compound; symmetry; case; theory; remark; result
θ-CuAl₂ (101)[010] STGB containing Ru substituted for Cu; -; 4.34 solute atoms per nm²; DFT-r2SCAN; a lower structure of the clean boundary exists; "minimum Ru-Al internuclear distance 2.43 Å; minimum Ru-Cu internuclear distance 2.57 Å; Ru solute Bader net charge -4.19 e; normal expansion relative to the clean grain boundary 0.25 Å"
RuAl (ruthenium aluminide); Pm3̄m; under a constant hydrostatic tension of 2 GPa, in tension along [111], other stresses relaxed, stress and strain counted from the hydrostatic state; DFT-r2SCAN; "run without spin, though a magnetic state lies lower at the highest stress; past the first instability in r2SCAN"; "minimum Ru–Al distance at maximum stress among atoms that are neighbors in the unstrained crystal 2.55 Å; maximum Ru–Al bond length at peak stress (bonds as defined in the unstrained crystal) 3.04 Å; min. Ru-Ru distance at max. stress (neighbors defined at zero strain) 3.1 Å; longest Ru–Ru bond length at peak stress (bonds as defined in the unstrained crystal) 3.10 Å; min. Al-Al distance at max. stress (neighbors defined at zero strain) 3.1 Å; longest Al–Al bond length at peak stress (bonds as defined in the unstrained crystal) 3.10 Å"
Σ3 (112) symmetric tilt grain boundary about the [11̄0] axis in CsCl-type NiAl, with Ru substituting for Al; -; 1.24 solute atoms per nm²; DFT-r2SCAN; a lower, rearranged form isn't counted; "minimum Ru-Al internuclear distance 2.41 Å; minimum Ru-Ni internuclear distance 2.55 Å; Ru solute Bader net charge -1.32 e; normal expansion relative to the clean grain boundary -0.01 Å"